Simulation summary

Within r2SCAN, yttrium at the strontium position in SrZnSb₂ (strontium zinc antimonide) [P4/nmm] (1 in every 8 substituted) is found to have an a-axis length of 4.407 Å, a c lattice constant of 11.34 Å, an average nearest-neighbor distance at the 12-coordinate dopant site of 3.496 Å and a volumetric strain based on volume per atom of -1.702 %.
Ga substituting for Ir in L10 VIr [P4/mmm] (25% Ga) was studied in r2SCAN, where its a-axis length equals 2.690 Å, its c lattice constant equals 3.769 Å, its average nearest-neighbor distance at the 12-coordinate dopant site equals 2.682 Å and its volumetric strain based on volume per atom equals -0.070 %.